DFT results

crystal & symmetry & case & theory & result \\
\hline
Ta$_{2}$CoB$_{2}$ & Immm, #71 & on the lattice of Mo2CoB2 & LAK & density of states N(E) averaged over approximately E$_{F}$ ± 0.2 eV 0.461 states/eV per atom \\
BaPtCdGa$_{2}$ & I$\bar{4}$m2, #119 & on the lattice of BaPtZnGa2 & r²SCAN & density of states N(E) averaged over approximately E$_{F}$ ± 0.2 eV 0.625 states/eV per atom \\
Zr$_{5}$W$_{3}$ & P4/mmm, #123 & - & LDA & density of states N(E) averaged over approximately E$_{F}$ ± 0.2 eV 1.472 states/eV per atom \\
Ba$_{2}$OsP$_{2}$ & I4/mmm, #139 & at 2 GPa & TM & density of states N(E) averaged over approximately E$_{F}$ ± 0.2 eV 0.420 states/eV per atom; spin polarization near E$_{F}$ -45.01 %; largest atomic spin magnetic moment 0.297 μB \\
Pu$_{2}$Rh$_{2}$In & P4/mbm, #127 & - & TM & density of states N(E) averaged over approximately E$_{F}$ ± 0.2 eV 2.247 states/eV per atom; spin polarization near E$_{F}$ 78.74 %; largest atomic spin magnetic moment 4.945 μB \\
BiTe & Fm$\bar{3}$m, #225 & - & SCAN & density of states N(E) averaged over approximately E$_{F}$ ± 0.2 eV 0.672 states/eV per atom; mean carrier speed at the Fermi energy 13.96 10⁵ m/s \\
Mg$_{2}$NiGaO$_{6}$ & R3, #146 & - & r²SCAN & density of states N(E) averaged over approximately E$_{F}$ ± 0.2 eV 0.495 states/eV per atom; spin polarization near E$_{F}$ -96.51 %; largest atomic spin magnetic moment 0.169 μB \\
TaMo$_{2}$Te$_{6}$ & C2/m, #12 & - & HSE06 & density of states N(E) averaged over approximately E$_{F}$ ± 0.2 eV 0.240 states/eV per atom \\
In$_{3}$B$_{2}$Sb$_{5}$ & I$\bar{4}$m2, #119 & - & r²SCAN+D3(BJ) & density of states N(E) averaged over approximately E$_{F}$ ± 0.2 eV 0.087 states/eV per atom \\
Mn3Co & P63/mmc & - & rev-vdW-DF2 & density of states N(E) averaged over approximately E$_{F}$ ± 0.2 eV 1.144 states/eV per atom \\
NbSn$_{2}$S$_{2}$Se$_{4}$ & P3m1, #156 & - & MS2 & density of states N(E) averaged over approximately E$_{F}$ ± 0.2 eV 0.548 states/eV per atom \\
NbSnPtS6 & R3 & - & rVV10 & density of states N(E) averaged over approximately E$_{F}$ ± 0.2 eV 0.432 states/eV per atom \\
Ga$_{3}$BN$_{3}$As & Cm, #8 & at 9 GPa & v2-sregTM & density of states N(E) averaged over approximately E$_{F}$ ± 0.2 eV 0.104 states/eV per atom \\
KCu$_{4}$Bi$_{3}$ & P4/mmm, #123 & - & LDA & density of states N(E) averaged over approximately E$_{F}$ ± 0.2 eV 0.267 states/eV per atom \\
WNi$_{7}$ & Fm$\bar{3}$m, #225 & +2.4% uniaxial strain along [111] & OFR2 & density of states N(E) averaged over approximately E$_{F}$ ± 0.2 eV 0.982 states/eV per atom; spin polarization near E$_{F}$ -35.29 % \\
Ni$_{4}$InSn$_{2}$Sb & I4/mmm, #139 & - & PBEsol & density of states N(E) averaged over approximately E$_{F}$ ± 0.2 eV 0.621 states/eV per atom \\